Calculated properties

Crystal & Case & Theory & Remark & Result \\
\hline
clean Mo(110) & reaction C2H5S* → C2H4 + SH* at a full inhibitor layer of diethyl disulfide (bound by Et2S2 → 2 C2H5S*; 2.6 per nm²), cell footprint 1.54 nm² & r2SCAN+rVV10 & this method missed its lab check on layers' densities and losses; from a constrained structure, not a true saddle; the saddle may be that of another motion & energy barrier to reaction 0.90 eV \\
amorphous SiO₂ with 4.1 OH per 100 Å² of surface & reaction [C4H12NSi]* + RuCpEt(CO)2 → [C4H12NSi]Ru(C5H5)Et(CO)* + CO (RuCpEt(CO)2 = dicarbonyl(cyclopentadienyl)(ethyl)ruthenium) at a full inhibitor layer of bis(dimethylamino)dimethylsilane (bound by SiMe2(NMe2)2 + H* → SiC4H12N* + C2H7N; 2.1 per nm²), less one molecule per cell,, 1.45 nm² periodic slab, gas held at 10 Pa & transition-state theory on ωB97M-V//r2SCAN+rVV10 & not checked against measurements; an unconfirmed saddle; one patch of a glass that a learned potential made; the reference layer relaxed to a lower form; the slab has a lower form; with estimated vibrations & log10 of the site-normalized net reaction rate in s⁻¹ at 150 °C, with competing channels neglected -19.0; log10 of the site-normalized net reaction rate in s⁻¹ at 250 °C, with competing channels neglected -15.6; log10 of the site-normalized net reaction rate in s⁻¹ at 350 °C, with competing channels neglected -13.3 \\
clean W(110) & reaction C8H10N* + H2O → PhNMe2 + OH* at a full inhibitor layer of N,N-dimethylaniline (bound by PhNMe2 → C8H10N* + ½ H2; 2.0 per nm²), 1.48 nm² periodic slab, gas held at 10 Pa & transition-state theory on optB88-vdW//r2SCAN+rVV10 & r2SCAN+rVV10 missed its lab check on layers' densities and losses & E_a for desorption of the gaseous product (Arrhenius, 250 °C) 1.34 eV; log10[k_des(product) (s⁻¹)] at 250 °C 7.9 \\
amorphous HfO2 with 6.7 OH per nm² & (dimethylamino)dimethyl(3,3,3-trifluoropropyl)silane adsorbed, 1.19 nm² cell & rev-vdW-DF2//r2SCAN+rVV10 & not checked against measurements; one patch of a glass that a learned potential made & non-dissociative adsorption energy (negative if bound) -1.04 eV \\
wurtzite CoO(0001) with 5.7 bridging OH per nm² (a model of cobalt's native oxide) & reaction [C6H5N]H* + MoO2Cl2 → [C6H5N]MoOCl2(OH)* at a full inhibitor layer of aniline (bound by aniline + OH* → C6H6N* + H2O; 3.6 per nm²), 1.40 nm² cell & rev-vdW-DF2//r2SCAN+rVV10 & not checked against measurements; other bonds change too; this method nearly closes the oxide's gap & ΔE_rxn (separated reactants → adsorbed products) -1.00 eV \\
hydroxylated monoclinic ZrO2(-111), with 4.5 bridging OH per nm², carrying the product of O-H* + MoO2(acac)2 → O-MoO2(acac)* + Hacac & reaction MoO2(acac)* + H2 → (MoO2(acac)·H2)* (with its H-H bond parted), 1.33 nm² cell, gas at 10 Pa & transition-state theory on rev-vdW-DF2//r2SCAN+rVV10 & not checked against measurements; a lower path may exist; its electronic state is in doubt; the product can fall back, so it assumes a further step that takes 1 s; with estimated vibrations & log10 of the site-normalized net reaction rate in s⁻¹ at 150 °C, with competing channels neglected -18.4; log10 of the site-normalized net reaction rate in s⁻¹ at 250 °C, with competing channels neglected -14.7; log10 of the site-normalized net reaction rate in s⁻¹ at 350 °C, with competing channels neglected -14.0; log10 of the site-normalized net reaction rate in s⁻¹ at 450 °C, with competing channels neglected -13.6 \\
clean Pt(111) & reaction Ru(acac)3 → Ru(acac)2* + acac* (Ru(acac)3 = tris(acetylacetonato)ruthenium), 1.67 nm² periodic slab, gas held at 10 Pa & transition-state theory on rev-vdW-DF2//r2SCAN+rVV10 & this method missed its lab check on sticking probabilities; a higher saddle may lie on the way; its electronic state is in doubt; the adsorbed molecule has a nearly broken bond; the saddle may be that of another motion & Arrhenius activation energy of the reaction from the adsorbed state at 250 °C 0.86 eV; log10 of the first-order rate constant for reaction of the adsorbed species, in s⁻¹, at 250 °C 3.9; log10 of the forward turnover frequency in s⁻¹ at 250 °C, neglecting the reverse reaction 3.7 \\
H/Ge(100)-(2×1) at one H per dimer atom & reaction PH2(tBu) → PH2* + tBu* (PH2(tBu) = (tert-butyl)phosphine), 1.28 nm² periodic slab, gas held at 10 Pa & transition-state theory on HSE06-D3(BJ)//r2SCAN+rVV10 & r2SCAN+rVV10 missed its lab check on sticking probabilities; a higher saddle may lie on the way; a lower path may exist; with estimated vibrations & log10 of the first-order rate constant for reaction of the adsorbed species, in s⁻¹, at 250 °C -19.6 \\
clean Ru(0001) & reaction HfCp2Me2 → C12H15Hf* + H* (by C-H scission; HfCp2Me2 = bis(cyclopentadienyl)dimethylhafnium) at a full inhibitor layer of aniline (bound by aniline → C6H6N* + ½ H2; 1.9 per nm²), less one molecule per cell,, 1.57 nm² periodic slab, gas held at 10 Pa & transition-state theory on optB88-vdW//r2SCAN+rVV10 & not checked against measurements; with estimated vibrations & Arrhenius activation energy of the reaction from the adsorbed state at 250 °C 0.48 eV; log10 of the first-order rate constant for reaction of the adsorbed species, in s⁻¹, at 250 °C 8.5; log10(k_rev/s⁻¹) at 250 °C 3.7; log10 of the reaction probability at 250 °C 0.0 \\
clean (001) surface of C54-type TiSi₂ & reaction Ru(EtCp)(dmpd) → C14H19Ru* + H* (by C-H scission; Ru(EtCp)(dmpd) = (2,4-dimethylpentadienyl)(ethylcyclopentadienyl)ruthenium), cell footprint 1.57 nm² & optB88-vdW//r2SCAN+rVV10 & not checked against measurements; other bonds change too; the slab has a lower form & energy change from isolated reactants to adsorbed products, surface annealed -3.49 eV \\
clean (100) surface of TiN & inhibitor layer of (dimethylamino)dimethyl(octyl)silane (bound by SiMe2(nOct)(NMe2) → SiC12H28N* + ½ H2), cell footprint 1.78 nm² & RPBE//r2SCAN+rVV10 & r2SCAN+rVV10 missed its lab check on layers' densities and losses; this layer may not form & full-layer coverage, until sites run out or further molecules gain over 0.5 eV less than the first 1.7 molecules per nm² \\
clean Cu(111) & reaction Ru(tmm)(CO)3 → Ru(tmm)(CO)2* + CO* (Ru(tmm)(CO)3 = tricarbonyl(trimethylenemethane)ruthenium) at a full inhibitor layer of p-toluidine (bound by toluidine → C7H8N* + ½ H2; 4.0 per nm²), less one molecule per cell,, 1.48 nm² periodic slab, gas held at 10 Pa & transition-state theory on rev-vdW-DF2//r2SCAN+rVV10 & not checked against measurements; from a constrained structure, not a true saddle; the inhibitors move aside, over an unknown barrier; the top may be a constrained point on the way into the layer; with estimated vibrations & Arrhenius activation energy of the reaction from the adsorbed state at 250 °C 0.75 eV; log10 of the first-order rate constant for reaction of the adsorbed species, in s⁻¹, at 250 °C 4.8; log10(k_rev/s⁻¹) at 250 °C 5.2; log10 of the forward turnover frequency in s⁻¹ at 250 °C, neglecting the reverse reaction -4.4 \\
amorphous Si3N4 with 4.3 NH2 and 4.3 NH per nm², carrying the product of N-H* + MoCp2H2 → N-MoH2(C5H5)* + CpH & reaction MoH2(C5H5)* + H2 → MoH3(C5H5)* + H* (with that H on an atom that held the fragment), 1.16 nm² cell & r2SCAN+rVV10 & not checked against measurements; its edge-sharing tetrahedra may be unusually reactive; one patch of a glass that a learned potential made; the slab has a lower form & E_TS relative to the separated reactants 0.55 eV; ΔE_rxn (separated reactants → adsorbed products) -0.09 eV \\
Si₀.₅Ge₀.₅(100)(2×1) at 1 ML H coverage (one H on each dimer atom) & reaction Si-H* + RuCp2 → Si-Ru(C5H5)* + CpH (with further changes of bonds; RuCp2 = bis(cyclopentadienyl)ruthenium), cell footprint 1.22 nm² & rev-vdW-DF2//r2SCAN+rVV10 & not checked against measurements; one random arrangement of the alloy; other bonds change too & net reaction energy with reactants and products at infinite separation 0.25 eV \\
hydroxylated rutile SnO2(110), with 4.7 terminal OH and 4.7 bridging OH per nm² & reaction O-H* + RuCp2 → O-Ru(C5H5)* + CpH (RuCp2 = bis(cyclopentadienyl)ruthenium), 1.29 nm² cell, gas at 10 Pa & transition-state theory on HSE06-D3(BJ)//r2SCAN+rVV10 & not checked against measurements; other bonds change too; sensitive to the slab's thickness & E_a for desorption of the gaseous product (Arrhenius, 250 °C) 1.07 eV; log10[k_des(product) (s⁻¹)] at 250 °C 7.9 \\
bare amorphous Al2O3 & reaction Ru(tmm)(CO)3 → Ru(tmm)(CO)2* + CO (Ru(tmm)(CO)3 = tricarbonyl(trimethylenemethane)ruthenium) at a full inhibitor layer of aniline (bound by aniline → C6H6N* + H*; 2.7 per nm²), less one molecule per cell,, 1.11 nm² cell & ωB97M-V//r2SCAN+rVV10 & not checked against measurements; an unconfirmed saddle; one patch of a glass that a learned potential made & E_TS relative to the separated reactants 0.83 eV; activation energy from the adsorbed state 1.85 eV; ΔE_TS, inhibited minus uninhibited surface, each at its best site 1.00 eV \\
clean Ir(111) & reaction MoCl5 → MoCl4* + Cl* at a full inhibitor layer of (dimethylamino)trimethylsilane (bound by SiMe3(NMe2) → SiC5H14N* + ½ H2; 1.9 per nm²), less one molecule per cell,, cell footprint 1.59 nm² & rev-vdW-DF2//r2SCAN+rVV10 & not checked against measurements & E_TS relative to the separated reactants -3.42 eV; activation energy from the adsorbed state 0.27 eV; ΔE_TS, inhibited minus uninhibited surface, each at its best site -0.12 eV; ΔE_rxn (separated reactants → adsorbed products) -3.73 eV \\
hexagonal La₂O₃(0001) surface with a hydroxyl density of 10.0 OH/nm² & reaction [C6H6N]* + MoO2Cl2 → Cl* + [C6H6N]MoO2Cl at a full inhibitor layer of aniline (bound by aniline + OH* → C6H6N* + H2O; 3.3 per nm²), 1.20 nm² periodic slab, gas held at 10 Pa & transition-state theory on rev-vdW-DF2//r2SCAN+rVV10 & not checked against measurements; from a constrained structure, not a true saddle; other bonds change too; the constraint may raise the top; the slab has a lower form; the surface has many forms, and lower ones may exist; with estimated vibrations & log10(k_rev/s⁻¹) at 400 °C 2.6 \\
clean Co(0001) & reaction Ru(tmm)(CO)3 → C7H5O3Ru* + H* (by C-H scission; Ru(tmm)(CO)3 = tricarbonyl(trimethylenemethane)ruthenium) at a full inhibitor layer of butanal (bound by butanal → C4H7O* + ½ H2; 6.1 per nm²), less one molecule per cell,, cell footprint 1.47 nm² & rev-vdW-DF2//r2SCAN+rVV10 & not checked against measurements; an unconfirmed saddle; the inhibitors move aside, over an unknown barrier; the reference layer relaxed to a lower form; the top may be a constrained point on the way into the layer & E_TS relative to the separated reactants 1.79 eV; activation energy from the adsorbed state 2.12 eV; ΔE_TS, inhibited minus uninhibited surface, each at its best site 3.98 eV \\
(2×1)-reconstructed Si(100) with each dimer capped by one NH₂ and one H (NH₂ groups all on the same side of the row) & reaction N-H* + MoCl5 → N-MoCl4* + HCl, 1.18 nm² periodic slab, gas held at 10 Pa & transition-state theory on rev-vdW-DF2//r2SCAN+rVV10 & not checked against measurements; other bonds change too; the adsorbed by-product has given its proton to another atom & E_a for desorption of the gaseous product (Arrhenius, 250 °C) 0.51 eV; log10[k_des(product) (s⁻¹)] at 250 °C 11.5 \\
amorphous MoO3 with 4.1 OH per nm² (a model of molybdenum's native oxide), carrying the product of O-H* + MoO2(acac)2 → O-MoO2(acac)* + Hacac & reaction MoO2(acac)* + H2 → MoHO(OH)(acac)*, 1.46 nm² periodic slab, gas held at 10 Pa & transition-state theory on HSE06-D3(BJ)//r2SCAN+rVV10 & not checked against measurements; a structure isn't fully relaxed; one patch of a glass that a learned potential made; the precursor's own reaction is doubtful; with estimated vibrations & log10 of the first-order rate constant for reaction of the adsorbed species, in s⁻¹, at 250 °C -5.0 \\
adsorbate-free (010) face of NiSi (Miller indices referred to the Pnma cell with b shortest) & MoO2Cl2 adsorbed on a full inhibitor layer of butanethiol (bound by BuSH → C4H9S* + H*; 4.4 per nm²), cell footprint 1.13 nm² & optB88-vdW//r2SCAN+rVV10 & not checked against measurements; the slab has a lower form & non-dissociative adsorption energy (negative if bound) -0.99 eV \\
clean (100) surface of TiC & Mo(CO)6 adsorbed, 1.21 nm² periodic slab, gas held at 10 Pa & transition-state theory on r2SCAN+rVV10 & not checked against measurements & log10 of the equilibrium fractional coverage by the intact molecule at 250 °C, ignoring reactions -2.0 \\